{"compound": "triclinic ordered In0.5Al0.5Se", "space_group": "P-1", "method": "WC", "calculated Eg (direct) [eV]": 0.896}
{"compound": "orthorhombic Cs2LiSb", "space_group": "Cmcm", "system": "(010) face, t_film = 8.7 Å", "method": "HISS", "calculated Eg (direct) [eV]": 0.735}
{"compound": "rhombohedral Hf3ZrN3", "space_group": "R3m", "system": "(11-20) face, t_film = 6.4 Å", "method": "HSE06", "calculated energy band gap [eV]": 0.00}
{"compound": "Rh3Bi2S2", "space_group": "R-3m", "system": "Al substituting for Rh, 1 in 12", "method": "PBEsol", "ΔE_sub [eV]": 0.28}
{"compound": "trigonal NbGe2", "space_group": "P3212", "system": "Mn(Nb), 1/9 substitution", "method": "PBEsol", "length of lattice vector a [Å]": 4.915, "unit-cell parameter c [Å]": 6.745, "⟨dNN⟩ (dopant site, 10-fold coordination) [Å]": 2.746, "relative change in volume per atom [%]": -1.115}
{"compound": "MgLaAgIn", "space_group": "F-43m", "method": "r2SCAN", "DOS near EF (about ±0.2 eV) [states/eV per atom]": 0.409, "average electron speed at the Fermi level [10⁵ m/s]": 6.720}
{"compound": "orthorhombic Sr3ZnIn", "space_group": "Cmcm", "system": "(001) face, t_film = 5.6 Å", "method": "r2SCAN", "E_surf [J/m2]": 0.51}
{"compound": "monoclinic ordered AlP0.5Sb0.5", "space_group": "Cm", "system": "Se(P) (site 1 of 3), doped with 16.7% selenium", "method": "HSE06", "calculated largest Eg near the Fermi energy [eV]": 1.254, "calculated ε(lowest unoccupied) − ε(highest occupied) [eV]": 0.000}
{"compound": "monoclinic Y2ScAlN4", "space_group": "C2/m", "system": "Hf(Y), 1/8 substitution", "method": "r2SCAN", "ΔE_sub [eV]": -0.68}
{"compound": "tetragonal ordered Cs1.5Rb0.5Te", "space_group": "P-4m2", "system": "Br(Te), 1/8 substitution", "method": "HSE06", "calculated largest Eg near the Fermi energy [eV]": 1.971, "cell spin magnetic moment [Bohr magnetons]": 1, "largest atomic spin magnetic moment [Bohr magnetons]": 0.006}
{"compound": "tetragonal Ga2Se2Te", "space_group": "I41md", "method": "PBEsol", "calculated largest Eg near the Fermi energy [eV]": 1.592, "calculated ε(lowest unoccupied) − ε(highest occupied) [eV]": 1.592}
{"compound": "RhIn2", "space_group": "Fm-3m", "system": "(111) surface, 3.6 Å film", "method": "LDA+SOC", "remark": "doubtful", "DOS near EF (about ±0.2 eV) [states/eV per atom]": 0.635}
{"compound": "orthorhombic IrIn3", "space_group": "Pnma", "system": "(010) face, t_film = 4.2 Å", "method": "PBEsol", "DOS near EF (about ±0.2 eV) [states/eV per atom]": 0.761}
{"compound": "Ir3Cu2", "space_group": "R-3m", "system": "(10-11) surface, 9.2 Å film", "method": "r²SCAN+SOC", "E_vac − EF [eV]": 5.08}
{"compound": "tetragonal Zr3GeO8", "space_group": "I-42m", "system": "Mo(Zr) (8-fold site), 1/6 substitution", "method": "r2SCAN", "length of lattice vector a [Å]": 5.009, "unit-cell parameter c [Å]": 10.37, "⟨dNN⟩ (dopant site, 8-fold coordination) [Å]": 2.176, "relative change in volume per atom [%]": -1.621}
{"compound": "monoclinic Ba3Sr3Ir3Al2Ga", "space_group": "Cm", "method": "LDA", "DOS near EF (about ±0.4 eV) [states/eV per atom]": 0.772}